DFT results

reaction Ir(C2H4)(Cp)* → Ir(C2H4)* + (Cp)* on Ir(111) by rev-vdW-DF2 (remark: the barrier may be far too high, as the path may not begin at the reactant's lowest pose; DFT didn't follow the whole path) → TS Ir···C distance (bond cleavage) 2.09 Å, ν_imag of the transition state (magnitude, slab frozen) 106 cm⁻¹, net adsorbate charge at the transition state from Bader analysis 0.08 e, zero-point energy correction to the forward activation energy -0.02 eV